First-principles data

bare Ru(0001) slab, reaction [C4H9S]* + Hf(OtBu)4 → OtBu* + [C4H9S]Hf(OtBu)3 (Hf(OtBu)4 = tetrakis(tert-butoxo)hafnium) at a full inhibitor layer of butanethiol (bound by BuSH → C4H9S* + ½ H2; 5.7 per nm²), lateral cell area 1.57 nm², under 10 Pa of gas | transition-state theory on r2SCAN+rVV10 (remark: not checked against measurements; a surface atom is drawn up, over an unknown barrier; an inhibitor lifts off the surface, over an unknown barrier; from a constrained structure, not a true saddle; with estimated vibrations) | log10(A / s⁻¹) for the reaction from the adsorbed state at 250 °C: 11.8 | log10 k_fwd (k_fwd in s⁻¹, adsorbed reactant) at 250 °C: -66.4
non-crystalline SiO2 with 4.1 surface OH groups per square nanometer, reaction O-H* + MoCl5 → O-MoCl4* + HCl at a full inhibitor layer of acetic acid (bound by AcOH + OH* → C2H3O2* + H2O; 3.4 per nm²), lateral cell area 1.45 nm², under 10 Pa of gas | transition-state theory on r2SCAN+rVV10 (remark: not checked against measurements; one patch of a glass that a learned potential made; the slab has a lower form; with estimated vibrations) | log10(A / s⁻¹) for the reaction from the adsorbed state at 400 °C: 13.2 | log10 k_fwd (k_fwd in s⁻¹, adsorbed reactant) at 400 °C: -5.6